Simulation summary

formula & system & method & remark & O–Ti bond length, the shortest bond of the O atom [Å] & qB(O), the net Bader charge [e] \\
\hline
O replacing N in the TiN(111) / a-HfO₂ / TiN(111) stack with 5.2 O atoms per nm² in excess & located in the electrode at a distance of 3.6 Å from interface #1, CN = 6 (Ti), areal concentration 8.6×10¹³ cm⁻² & r2SCAN & one site in one model & 2.2 & -1.45 \\